Simulation summary

A (10-2)-oriented surface of monoclinic Li2SO4·H2O in P21, #4 was studied in r2SCAN+rVV10, where its surface energy equals 0.46 J m⁻².
Within r2SCAN, Sc5As4Te in R-3m is found to have a net spin moment of 0.00 Bohr magnetons per atom.
PbVO3 in P4mm was studied in r2SCAN+U, where its highest magnetic moment on any atom equals 0.71 Bohr magnetons, its saturation magnetisation μ_0M_s equals 0.00 T and its min(E_non-FM) − E_FM equals -16 meV per magnetic atom.
Within r2SCAN+rVV10, orthorhombic CdGa4Sb4Se in Pmn21, #31 is found to have a calculated VBM–CBM gap of 0.43 eV.
Within r2SCAN, hexagonal AlNiS7Sc3 in P63, #173 is found to have a G of 38 GPa and a tensile modulus of 99 GPa.
Within r2SCAN, orthorhombic Ca2HSb in Cmcm, #63 is found to have a G of 28 GPa and a tensile modulus of 68 GPa.
Within r2SCAN, NbNi4As2 in P42/mnm is found to have a bulk modulus K of 202 GPa.
fluoborite (BF3Mg3O3) was studied in r2SCAN+rVV10, where its G equals 68 GPa and its tensile modulus equals 171 GPa.
Within derived from G₀W₀@HSE06, orthorhombic C3Ca3Cl2 in Cmcm, #63 is found to have a band gap increase from HSE06 to G0W0 of 0.90 eV.
Within r2SCAN+rVV10, monoclinic arsenic selenide in C2/m, #12 is found to have a G of 20 GPa and a tensile modulus of 49 GPa. Experiment gives As2Se3 (amorphous) a shear modulus of 6.87 GPa (glass, listed for glass transition range) and a Young's modulus of 18.5 GPa.
Within diffusion Monte Carlo on cohesion (with LDA's fixed nodes), monoclinic F8N4P4 in P21/c, #14 is found to have a cohesive energy E_coh from diffusion quantum Monte Carlo of 4.38 eV/atom.
orthorhombic AlBaH5 in Pna21, #33 was studied in HSE06, where its calculated VBM–CBM gap equals 3.65 eV.
orthorhombic CrF5Rb2 in Pnma, #62 was studied in r2SCAN+rVV10, where its ρ equals 4.21 g cm⁻³, its decomposition energy (negative if stable) equals -34 meV/atom and its E_coh equals 4.43 eV/atom.
Cu3Au-type InPt3 was studied in r2SCAN, where its G equals 68 GPa and its tensile modulus equals 185 GPa.
orthorhombic La3Pd4Zn4 in Immm, #71 was studied in r2SCAN, where its bulk modulus K equals 86 GPa.
Within r2SCAN, rhombohedral GdNi3 in R-3m, #166 is found to have a formation enthalpy of -0.32 eV/atom.